Computed values

## hexagonal Mg8N6Zn (P63/mcm)
derived from AMSET without the carriers' screening of phonons (r2SCAN's bands fitted to HSE06's, with spin-orbit coupling), and from the phonons' Boltzmann equation (r2SCAN) results
maximum p-type thermoelectric figure of merit at 900 K (κ_L scaled from 300 K): 0.206

## chalcopyrite As2MgSn
derived from AMSET without the carriers' screening of phonons (r2SCAN's bands fitted to HSE06's, with spin-orbit coupling), and from the phonons' Boltzmann equation (r2SCAN) results
maximum p-type thermoelectric figure of merit at 900 K (κ_L scaled from 300 K): 0.482

## LaAgOSe (P4/nmm)
derived from AMSET without the carriers' screening of phonons (r2SCAN's bands fitted to HSE06's, with spin-orbit coupling), and from the phonons' Boltzmann equation (r2SCAN) results
maximum p-type thermoelectric figure of merit at 900 K (κ_L scaled from 300 K): 0.454

## monoclinic BaS4Sn3 (P21/c), temperature: 900, bands: hse06, carriers: holes, doping: 19
derived from AMSET without the carriers' screening of phonons (r2SCAN's bands fitted to HSE06's, with spin-orbit coupling), and from the phonons' Boltzmann equation (r2SCAN+rVV10) results
maximum p-type thermoelectric figure of merit at 900 K (κ_L scaled from 300 K): 0.761

## tetragonal O4SnTi (P-421m), temperature: 300
derived from AMSET without the carriers' screening of phonons (r2SCAN's bands fitted to HSE06's, with spin-orbit coupling), and from the phonons' Boltzmann equation (r2SCAN+U) results
maximum p-type thermoelectric figure of merit at 900 K (κ_L scaled from 300 K): 0.0437

## orthorhombic BaIn4Se7 (Pmn21)
derived from AMSET without the carriers' screening of phonons (r2SCAN's bands fitted to HSE06's, with spin-orbit coupling), and from the phonons' Boltzmann equation (r2SCAN+rVV10) results
maximum p-type thermoelectric figure of merit at 900 K (κ_L scaled from 300 K): 0.572

## triclinic AgGaS5Zn3 (P1)
derived from AMSET without the carriers' screening of phonons (r2SCAN's bands fitted to HSE06's, with spin-orbit coupling), and from the phonons' Boltzmann equation (r2SCAN+rVV10) results
maximum p-type thermoelectric figure of merit at 900 K (κ_L scaled from 300 K): 0.304

## orthorhombic GaLiMg2Se4 (Pmn21), temperature: 300
derived from AMSET without the carriers' screening of phonons (r2SCAN's bands fitted to HSE06's, with spin-orbit coupling), and from the phonons' Boltzmann equation (r2SCAN+rVV10) results
maximum p-type thermoelectric figure of merit at 900 K (κ_L scaled from 300 K): 0.154

## In2SiTe (I-42d)
derived from AMSET without the carriers' screening of phonons (r2SCAN's bands fitted to HSE06's, with spin-orbit coupling), and from the phonons' Boltzmann equation (r2SCAN+rVV10) results
maximum p-type thermoelectric figure of merit at 900 K (κ_L scaled from 300 K): 0.98

## AgZn2InS4 (Pmn21), temperature: 300
derived from AMSET without the carriers' screening of phonons (r2SCAN's bands fitted to HSE06's, with spin-orbit coupling), and from the phonons' Boltzmann equation (r2SCAN) results
maximum p-type thermoelectric figure of merit at 900 K (κ_L scaled from 300 K): 0.562

## wurtzite MgTe
derived from AMSET without the carriers' screening of phonons (r2SCAN's bands fitted to HSE06's, with spin-orbit coupling), and from the phonons' Boltzmann equation (r2SCAN+rVV10) results
maximum p-type thermoelectric figure of merit at 900 K (κ_L scaled from 300 K): 0.225

## diopside-type CaGe2MgO6
derived from AMSET without the carriers' screening of phonons (r2SCAN's bands fitted to HSE06's, with spin-orbit coupling), and from the phonons' Boltzmann equation (r2SCAN) results
maximum p-type thermoelectric figure of merit at 900 K (κ_L scaled from 300 K): 0.0463